DFT results

crystal	space group	theory	colour parameter L*	a* (CIELAB colour)	b* coordinate in CIELAB colour space	C*ab
Hf2RuPd intermetallic	Fm-3m, No. 225	r2SCAN	69	9	1	9